DFT results

We ran r²SCAN+rVV10 on Rb5AsSe4Cl2 in Amm2, No. 38 and found that its band center ε_4p − E_VBM of occupied Se states is -1.34 eV, its Cl 3p orbital occupancy per atom is 5.8 and its band center ε_3p − E_VBM of occupied Cl states is -2.60 eV.